Formula  Space group  Case  Method  Remark  Result  expt.
Sc3Sb2S  Immm  -  r2SCAN  without LO-TO splitting  highest phonon wavenumber at q = 0 (without LO–TO splitting) 269 cm-1  -
zinc-blende MgSe  F-43m  -  PBEsol  -  average ε∞ 4.730; polarization-averaged long-wavelength refractive index 2.175; birefringence n∥ − n⊥ relative to the optic axis 0.000  MgSe (phase not stated): refractive index 2.42 (at 589 nm); MgSe (rock-salt, Fm-3m): electronic permittivity 5.95
Na2SrSnS4  I-42m  -  r2SCAN  -  wavenumber of the lowest-lying optical phonon at the Brillouin zone centre (negative if imaginary) 39.14 cm-1; average ε∞ 4.712; polarization-averaged long-wavelength refractive index 2.171; birefringence n∥ − n⊥ relative to the optic axis 0.019  -
GaAg2BSSe3  P1  +2% biaxial strain in the (001) plane  r2SCAN  -  volume per atom 21.2 Å³ per atom  -